Computed values

We ran r2SCAN+rVV10 on the reaction B-O + HBr → B-Br + H-O of one molecule with one B-O bond in borophosphosilicate glass with three B and two P to 14 Si (modelled as Si28B6P4O75) (at one 1.36 Å bond picked as typical, with the attacked B bonded to 3 O, and the leaving O to 1 B and 1 Si at an angle of 137° to the bond, before the molecule comes) (remark: the glass is a bond-switching model) and found that its net atomic charge on the attacked B (Bader) is 2.44 e and its net atomic charge of the leaving O from Bader analysis is -1.62 e.
When the reaction B-O + HCl → B-Cl + H-O of one molecule with one B-O bond in borosilicate glass (Si30B8O72 model, Si:B = 15:4) (precursor complex for attack on B bonded to 3 O at one representative 1.37 Å bond, leaving O bonded to 1 B and 1 Si, 131° bond angle at that O) is calculated with r2SCAN+rVV10 (remark: the glass is a bond-switching model), the net atomic charge on the attacked B (Bader) is 2.43 e, the net atomic charge of the leaving O from Bader analysis is -1.61 e, the atoms-in-molecules (AIM) net charge of the molecule's chlorine is -0.41 e and the net Bader charge on the transferring H is 0.40 e.